Computed values

crystal  system  functional  length of the new Si-N bond in the product [Å]
(0001) face of beta-Si₃N₄ carrying 6.0 silicon-hydrogen bonds and 6.0 NH groups per square nanometre  reaction Si-H* + Hf(NMe2)4 → Si-NMe2* + HfH(NMe2)3 (Hf(NMe2)4 = tetrakis(dimethylamido)hafnium), 1.50 nm² cell  r2SCAN+rVV10  1.72